Calculated properties

crystal, symmetry, case, functional, distance between the W-W neighbours that the load stretches most (at 0% tensile strain) [Å], distance between the W-W neighbours that the load stretches most (at 1% tensile strain) [Å], distance between the W-W neighbours that the load stretches most (at 2.5% tensile strain) [Å], distance between the W-W neighbours that the load stretches most (at 5% tensile strain) [Å], distance between the W-W neighbours that the load stretches most (at 7.5% tensile strain) [Å], distance between the W-W neighbours that the load stretches most (at 10% tensile strain) [Å]
W, Im-3m, "in tension along [210], other stresses relaxed", r2SCAN, 3.167, 3.190, 3.223, 3.283, 3.348, 3.415